DFT results

Crystal, Case, Theory, Remark, Mean length of the stretching bonds [Å]
amorphous SiO2 with 4.1 OH per nm², "band of the symmetric C-H stretch of CH3 bonded to N (2 modes per cell) at the reacting site before the step O-H* + (O)2Hf(C5H5)(NMe2)* → (O)3Hf(C5H5)* + HNMe2 (earlier: HfCp(NMe2)3 binds at O-H and loses NMe2 as HNMe2, then the grafted group loses NMe2 as HNMe2 to another O-H), 1.5 nm² cell", rev-vdW-DF2, "one small patch, and a learned potential made the glass", 1.109